First-principles data

Sr2Li2CuAgO4 [C2, no. 5]
functional: LDA+U
remark: doubtful: it includes the strain energy of another functional's geometry
energy of mixing from SrLiCuO2 and SrLiAgO2 in the P-4m2 structure: -13.87 meV/atom